DFT results

rhombohedral GaCoF6 (R-3), at 5 GPa / r2SCAN / dilatation ΔV/V -8.741 %
tetragonal Ba2Pb4HfO8 (I4/mmm), at 6 GPa / HSE06 / dilatation ΔV/V -5.660 %
rhombohedral B2Al5As4Bi3 (R3m), at 1 GPa / r2SCAN / dilatation ΔV/V -1.471 %
tetragonal CaO2 (I4/mmm), at 4 GPa / HSE06 / dilatation ΔV/V -5.202 %
tetragonal Pt3Ni4Cu (I4/mmm), at 5 GPa / PBEsol / dilatation ΔV/V -2.047 %
tetragonal Ta2RuCo (P4/mmm), at 8 GPa / PBEsol / dilatation ΔV/V -2.914 %
rhombohedral Bi8Te3 (R-3m), at 6 GPa / r2SCAN / dilatation ΔV/V -12.38 %
tetragonal Au5Cu3 (I4mm), at 8 GPa / r2SCAN / dilatation ΔV/V -4.482 %